Crystal  Space group  Functional  Result
SrIrGa4(1 0 1) surface  Pmma  r2SCAN meta-GGA  surface energy 1.07 J/m2
NiSc6S5  C2/m  r2SCAN meta-GGA  shear modulus G 62 GPa; tensile modulus 152 GPa